BaAl2Ti2O8 (space group P-3) / HSE / calculated least direct gap: 6.60 eV / calculated band gap with spin-orbit coupling: 6.57 eV